Crystal  Space group  Functional  Calculated SOC-corrected band gap [eV]
PtLaSr₂O₆  P2₁/c  DFT (r2SCAN)  0.00